| Compound | Symmetry | System | Functional | Remark | Result |
|---|---|---|---|---|---|
| hexagonal La2O3 | P-3m1, No. 164 | Si incorporated on the La sublattice, charge +1, nearly C3v symmetry | DFT (r2SCAN) | - | average distance between the defect Si atom and 4 neighboring O atoms 1.656 angstrom; total spin moment m_spin 0 μ_B |
| wurtzite ZnO | P63mc | Ag on Zn's site next to Si on Zn's site, charge +1, C1 symmetry | HSE06 at r2SCAN's lattice | - | average distance between the defect Si atom and 4 neighboring O atoms 1.652 angstrom |
| ferroelectric orthorhombic HfO2 | - | pair made of Si incorporated on the Hf sublattice and Ta incorporated on the Hf sublattice, charge +1, C1 symmetry | HSE06 at r2SCAN's lattice | the structure may be metastable in r2SCAN | average distance between the defect Si atom and 4 neighboring O atoms 1.667 angstrom |
| β-Ga2O3 | - | pair made of Mg incorporated on the Ga sublattice and Si incorporated on the Ga sublattice, charge 0, at a 6-fold site of Ga and a 4-fold site of Ga, C1 symmetry | PBEsol at r2SCAN's lattice | - | average distance between the defect Si atom and 4 neighboring O atoms 1.658 angstrom |